DFT results

A (112̄0)-oriented surface of ordered AlP₀.₆As₀.₄ (space group R3m) (film thickness 7.9 Å) was studied in r²SCAN, where its ionization potential equals 5.85 eV.

Within GGA-PBEsol, Ga4Al2Sb3N3 (space group Pm) is found to have a mean distance from Sb to its 4 nearest neighbours of 2.980 Å.